r2SCAN predicts that RbRhGe (P4/nmm) has a mass density of 4.38 g/cm3, a decomposition energy (negative if stable) of -75 meV/atom, a cohesive energy of 3.80 eV per atom and a D(E_F) of 0.22 per eV per atom. r2SCAN+rVV10 gives Ag8Te (P4/nmm) a modulus of elasticity in shear of 21 GPa and a tensile modulus of 59 GPa.